First-principles data

## ordered Sr$_{0.75}$Ca$_{0.25}$Sb$_2$ in Cm, no. 8
DFT (r2SCAN) results
K$_0$: 35 GPa

## strontium calcium silicide (SrCaSi) in P4$_2$/mmc, no. 131
PET-OMat-S (machine-learned potential) results
K$_0$: 32 GPa